First-principles data

With r²SCAN with semicore states, we obtain for an O atom (bonded to 3 In and 1 Zn at 2.02 to 2.24 Å) in In-Ga-Zn oxide (amorphous, 5:1:3 metal atomic ratio) (undefected host, quenched structure no. 4) (remark: such values missed their lab check; a learned potential made the glass) a ¹⁷O quadrupole coupling C_Q (eQV_zz/h) of 1.37 MHz. Calculations on polar orthorhombic (Pca21) ZrO2 with Zn on 3.12% of the cation sites and compensating vacancies on 1.56% of the O sites (σ = 0, Zr31ZnO63 SQS (one configuration), monodomain, direction 1 = longest axis, direction 3 = +P defined from the fluorite structure) with DFT-HSE06 (remark: not checked against measurements) yield a piezoelectric coefficient d33 of -1.1 pm/V, a piezoelectric coefficient d31 of -4.4 pm/V, a piezoelectric coefficient d32 of -2.8 pm/V, a piezoelectric coefficient d15 of -3.9 pm/V, a piezoelectric coefficient d24 of 7.4 pm/V and a substrate-clamped piezoelectric response d33,f along c of -3.17 pm/V. With r²SCAN+rVV10, we obtain for one Cr atom on substrate-free monolayer 1H-MoS2 with an isolated O_S point defect in the top S sublayer (adsorption minimum, atom coming from beneath the sheet) (remark: this method missed its lab check) an out-of-plane position relative to the sheet centre plane of -3.10 Å. With scalar-relativistic CCSD(T), we obtain for an isolated pair of neutral P and Ca atoms (lowest electronic state found, head-on collision, by centre-of-mass energy) (remark: not checked against measurements) a minimum interatomic separation R_min in a collision at 1 eV of 2.007 Å, a minimum interatomic separation R_min in a collision at 3 eV of 1.820 Å, a minimum interatomic separation R_min in a collision at 10 eV of 1.526 Å, a minimum interatomic separation R_min in a collision at 30 eV of 1.233 Å, a minimum interatomic separation R_min in a collision at 100 eV of 0.955 Å and a minimum interatomic separation R_min in a collision at 300 eV of 0.686 Å. With harmonic transition-state theory on RPBE//rev-vdW-DF2, we obtain for the reaction CHNH2* → CNH2* + H* on Ni/Si-terminated NiSi(010) (axes b < a < c) a log10 of the forward rate constant in s⁻¹ at 200 °C of 3.5, a log10 of the forward rate constant in s⁻¹ at 300 °C of 5.4, a log10 of the forward rate constant in s⁻¹ at 400 °C of 6.8 and a 300 °C reverse rate constant per site at unit coverages, log10(k/s⁻¹) of 7.1. Calculations on the Ag–Sb pair (neutral atoms, isolated) (head-on approach along the lowest potential curve found, at the stated c.m. energy) with scalar-relativistic LDA (remark: not checked against measurements) yield a minimum interatomic separation R_min in a collision at 1 eV of 1.953 Å, a minimum interatomic separation R_min in a collision at 3 eV of 1.866 Å, a minimum interatomic separation R_min in a collision at 10 eV of 1.694 Å, a minimum interatomic separation R_min in a collision at 30 eV of 1.482 Å, a minimum interatomic separation R_min in a collision at 100 eV of 1.223 Å and a minimum interatomic separation R_min in a collision at 300 eV of 0.974 Å. Calculations on the aqueous conversion of [Fe(H2NSO3)(H2O)5]²⁺ (octahedral, sextet, ligand bound by 1 sulfuryl O) to [Fe(H2NSO3)(H2O)5]²⁺ (octahedral, sextet, ligand bound by 1 amide N) (ligand, in any protonation state: sulfamate) with PBE0-D3(BJ)/SMD//B3LYP-D4 with no outer waters (remark: not checked against measurements) yield a change in standard Gibbs free energy at 25 °C of 20.1 kJ/mol. With scalar-relativistic ωB97M-V, we obtain for the Cr–Au pair (neutral atoms, isolated) (vs. Ecm, classical scattering on the repulsive part of V(r), lowest state found) (remark: not checked against measurements) a MTCS at 100 eV of 4.39 Å², a MTCS at 300 eV of 2.78 Å², a MTCS at 1000 eV of 1.59 Å² and a MTCS at 3000 eV of 0.869 Å². With rev-vdW-DF2, we obtain for the reaction cyclo[CH2CH2CH2CHCH2CH2CHCH]* → cod* + H* on Si-terminated IrSi(011) (axes b < a < c) (cod: 1,5-cyclooctadiene) (remark: this method missed its lab check) an activation energy from the adsorbed reactant of 1.04 eV. Calculations on a nearest-neighbor C_Si–O_i pair in alpha-quartz silica (defect charge +1, C1 point symmetry) with RPBE at r²SCAN's lattice yield an average distance between the defect C atom and 3 neighboring O atoms of 1.296 Å and an O–O bond length at the defect of 1.350 Å. Calculations on the reaction C3H9OSi* + H2 → C3H10OSi + H* at a full inhibitor layer of (dimethylamino)trimethylsilane (bound by SiMe3(NMe2) + H* → SiC3H9* + C2H7N; 2.7 per nm²) on a-WO3 surface (4.1 OH nm⁻²) representing the native oxide of tungsten (1.46 nm² supercell, gas pressure 10 Pa) with transition-state theory on HSE06-D3(BJ)//r²SCAN+rVV10 (remark: r2SCAN+rVV10 missed its lab check on layers' densities and losses; one patch of a glass that a learned potential made; with estimated vibrations) yield a log10 of the rate constant from the adsorbed state in s⁻¹ at 250 °C of -12.4. With RPBE//rev-vdW-DF2, we obtain for the surface reaction CCHCH2CH(O)CHC_ads → CCHCH(O)CH2CC_ads + H_ads on single-crystal W(110) an activation energy from the adsorbed reactant of 0.60 eV.